Simulation summary

1. monoclinic zirconia (space group #14), H interstitial next to Y at the Zr position, charge -1, spin 1/2, about C1 symmetry, nucleus: Zr with 7 O at 2.05 to 2.29 Å, 5.7 Å from the atom with the most spin: PBEsol on HSE06 geometries (remark: hardly checked against measurements for such a metal; this charge is never the stable one; much of the isotropic part may be the PAW potential's error; the isotropic part is numerically unsure by about 3 MHz; the orbital term is left out, and may be large; the isotropic part lacks core polarization) ⁹¹Zr isotropic hyperfine coupling constant -6.20 MHz